Computed values

Mn2CuS4 [Fd-3m], substitutional nitrogen on the sulfur site (NS), 12.5% N
functional: r2SCAN meta-GGA
density of states within about 0.4 eV of the Fermi level: 0.281 states/eV per atom
spin polarisation near the Fermi level: 79.33 %
net spin moment of the cell: 12.99 μB
largest spin moment on one atom: 3.045 μB

Pt5PdB4 [C2]
functional: DFT (PBEsol)
density of states within about 0.4 eV of the Fermi level: 0.148 states/eV per atom
shear modulus (Hill average): 83.29 GPa
Young's modulus (Hill average): 225.3 GPa
highest zone-centre vibration of the computed cell: 601.6 cm⁻¹
energy of mixing from Pt3B2 and Pd3B2 in the R-3c structure: -9.362 meV/atom
Poisson's ratio (Hill average): 0.352

Rh5Cr [Cm]
functional: DFT-LDA
density of states within about 0.4 eV of the Fermi level: 1.210 states/eV per atom

Ga6Tb [P4/nbm], substitutional silicon on the gallium site (SiGa) (5-fold site), 1 in 24
functional: DFT (PBEsol)
density of states within about 0.4 eV of the Fermi level: 1.048 states/eV per atom
spin polarisation near the Fermi level: -81.37 %
net spin moment of the cell: 23.12 μB
largest spin moment on one atom: 5.816 μB

VSnS2Se2 [Pm], Bi substituting for Sn (next to 1 S and 5 Se), 25% Bi
functional: DFT-LDA
density of states within about 0.4 eV of the Fermi level: 0.554 states/eV per atom
spin polarisation near the Fermi level: 1.96 %
net spin moment of the cell: 0.117 μB
largest spin moment on one atom: 0.090 μB

SnTe2 [I4/mmm], substitutional antimony on the tin site (SbSn), 1 in 10
functional: r2SCAN+rVV10
density of states within about 0.4 eV of the Fermi level: 0.512 states/eV per atom

GaIn3N2As2 [Amm2]
functional: EV93
density of states within about 0.4 eV of the Fermi level: 0.133 states/eV per atom

ZrCuAl [P-6m2], (11-20) surface, 6.3 Å film
functional: WC
density of states within about 0.4 eV of the Fermi level: 0.882 states/eV per atom

In5Ag2 [I4/mmm], substitutional cadmium on the indium site (CdIn) (site 2 of 3), 1 in 25
functional: DFT-LDA
density of states within about 0.4 eV of the Fermi level: 0.402 states/eV per atom

Zn4AuPtLa2 [Amm2]
functional: r2SCAN+rVV10
density of states within about 0.4 eV of the Fermi level: 0.538 states/eV per atom

Ge2Si3C3 [Pm], B substituting for Ge (site 2 of 2), 1 in 8
functional: r2SCAN+SOC
density of states within about 0.4 eV of the Fermi level: 0.090 states/eV per atom

Cu5Sc [F-43m], substitutional lutetium on the scandium site (LuSc), 1 in 4
functional: AM05
density of states within about 0.4 eV of the Fermi level: 0.506 states/eV per atom

Au2Nb3 [I4/mmm], substitutional chromium on the niobium site (CrNb) (next to 5 Au and 9 Nb), 1 in 15
functional: r2SCAN meta-GGA
density of states within about 0.4 eV of the Fermi level: 0.631 states/eV per atom
spin polarisation near the Fermi level: -1.85 %
net spin moment of the cell: 2.555 μB
largest spin moment on one atom: 3.347 μB

Ti6RhCu [Fmmm], Ni substituting for Cu, 1 in 4
functional: optB88-vdW
density of states within about 0.4 eV of the Fermi level: 1.064 states/eV per atom

RuIrCu2Al8 [C222], neutral Cu-on-Al antisite (next to 11 Al, 2 Cu and 2 Ru), 36-atom cell
functional: r2SCAN meta-GGA
density of states within about 0.4 eV of the Fermi level: 0.343 states/eV per atom

Pt2Mg [I41/amd]
functional: r2SCAN meta-GGA
density of states within about 0.4 eV of the Fermi level: 0.426 states/eV per atom